Simulation summary

Within rev-vdW-DF2, solid Ga(C17H32N3)(Me)2 (C17H32N3 has SMILES CCN(CC)C(=NC1CCCCC1)[N-]C1CCCCC1) (molecular crystal, space group C2/c, 2 formula units per primitive cell, hypothetical packing copied from the Al analogue) (remark: this method missed its lab check on differences between like compounds; this functional's sublimation energies depend on the pseudopotentials) is found to have a static-lattice sublimation energy of 137.9 kJ/mol, a molar enthalpy of sublimation at T = 298 K, taken as the electronic sublimation energy minus 2RT of 132.9 kJ/mol, a cohesive energy of the crystal relative to unrelaxed molecules of 142.0 kJ/mol and an energy of the gas-phase optimised molecule relative to the isolated molecule in its crystal conformation of -4.1 kJ/mol.
One impact of a neutral 25 eV Ar atom on ML MoS2 (0° off-normal, 0 K slab, initial line of flight 1.44 and 1.89 Å from two S atoms of the top layer, depth z positive into the slab from the outermost host atom) was studied in r²SCAN molecular dynamics (remark: one trajectory, not a mean), where its total kinetic energy of the slab atoms after 1.2 fs equals 0.00 eV, its total kinetic energy of the slab atoms after 7.1 fs equals 0.00 eV, its total kinetic energy of the slab atoms after 13.1 fs equals 0.01 eV, its total kinetic energy of the slab atoms after 19.2 fs equals 0.20 eV, its total kinetic energy of the slab atoms after 26.3 fs equals 1.73 eV and its total kinetic energy of the slab atoms after 38.3 fs equals 4.61 eV.
Within PBEsol, Pt_i in diamond cubic Si (Fd-3m) (at the lowest point of the migration energy curve) (remark: the same calculation in r2SCAN missed its lab check) is found to have a relaxation volume in charge state 0 of 12.6 Å³.
the HF-induced Si-Si cleavage of the SiGe model cluster Si(GeH3)(SiH3)(OH)-SiH3 in water (explicit solvation by 3 further H2O, 1 mol dm⁻³ etchant, by an associative mechanism) was studied in r²SCAN-D4/SMD//B3LYP-D4 (remark: this method missed its lab check), where its largest free energy barrier at 25 °C measured from the reactants or any preceding minimum equals 92.0 kJ/mol and its log₁₀(k_TST/s⁻¹) per bond (25 °C, [etchant] = 1 M) equals -3.3.
Ag_Si in β-SiC was studied in r2SCAN (remark: this charge state isn't settled), where its r_min(Ag–C), charge state q = +1 equals 2.11 angstrom and its Ag off-site displacement, q = +1 equals 0.00 angstrom.
A Cl atom (in Cl2HHfS; bonded to Hf; one of 2 alike) of the adsorbed product of the step O-HfCl3* + H2S → O-HfCl2(SH)* + HCl (earlier: HfCl4 binds at O-H and loses Cl as HCl) on α-cristobalite SiO2(101) with 4.9 single silanols per nm² (coverage 0.61 per nm²) was studied in r²SCAN on r²SCAN+rVV10 geometries (remark: the product may have lower forms), where its atoms-in-molecules (AIM) charge on Cl in the ground state equals -0.59 e, its Bader charge of Cl with the core hole (hole charge included) equals 0.12 e, its Bader electrons gained by the adsorbate upon core-hole creation (overestimates the charge transfer) equals 0.15 and its peak-to-peak variation of the initial-state chlorine 2p3/2 shift among like atoms equals 0.28 eV.
Within HSE06 on r²SCAN+rVV10 geometries, rock salt Al0.75Sc0.25N with Gd on 2.08% of the cation sites (stress-free, one quasi-random Al35Sc12GdN48 cell) (remark: the same calculation in r2SCAN+rVV10 missed its lab check) is found to have a total energy difference with respect to the wurtzite phase of 187.5 meV per formula unit.
An Al_Ga-V_O pair in InGaZnO4 (P2/m) (no cation disorder, O site with first shell of 1 Ga + 3 In at mean distance 2.15 Å, net spin moment 0 μB in charge state +2 and 1 μB in charge state +1) was studied in DD-r²SCAN + one-dimensional multiphonon theory with HSE06 coupling (remark: one charge is never the lowest (negative U); the pair isn't bound at some charges; from an extrapolated curve; near or past the s-wave limit, so it only shows fast capture; such values missed their lab check badly, and real capture can be far faster), where its electron capture cross-section σ_n at 300 K via direct multiphonon emission, defect charge q = +2 before capture equals 4.8e-12 cm².